Calculated properties

NiI2* on Al-terminated NiAl(100) by rev-vdW-DF2 -> minimum bond length from adsorbed-species nickel to surface aluminum 2.39 Å, shortest Ni(adsorbate)–Ni(surface) bond length 2.67 Å, minimum bond length from adsorbed-species iodine to surface aluminum 2.71 Å, d(Ni–I) in the adsorbate 2.60 Å